BiSc₃S₆ (P2₁/m)
functional: r2SCAN's bands fitted to HSE06's (with spin-orbit coupling)
HSE06+SOC band gap of the bands used: 1.99 eV

diindium trisulfide (R-3c)
functional: r2SCAN's bands fitted to HSE06's (with spin-orbit coupling)
HSE06+SOC band gap of the bands used: 1.47 eV

MoSe2 (R3m)
functional: r2SCAN's bands fitted to HSE06's (with spin-orbit coupling)
HSE06+SOC band gap of the bands used: 1.10 eV

InGa₂Te₃ (C2/m)
functional: r2SCAN's bands fitted to HSE06's (with spin-orbit coupling)
HSE06+SOC band gap of the bands used: 1.67 eV

gamma-indium sesquiselenide
functional: r2SCAN's bands fitted to HSE06's (with spin-orbit coupling)
HSE06+SOC band gap of the bands used: 1.86 eV

monoclinic digallium trisulfide
functional: r2SCAN's bands fitted to HSE06's (with spin-orbit coupling)
HSE06+SOC band gap of the bands used: 2.92 eV

cristobalite-type boron arsenate
functional: r2SCAN's bands fitted to HSE06's (with spin-orbit coupling)
HSE06+SOC band gap of the bands used: 6.83 eV

Cd₄ZnTe₅ (I-4), temperature: 900, bands: hse06, carriers: electrons, doping: 19
functional: r2SCAN's bands fitted to HSE06's (with spin-orbit coupling)
HSE06+SOC band gap of the bands used: 1.39 eV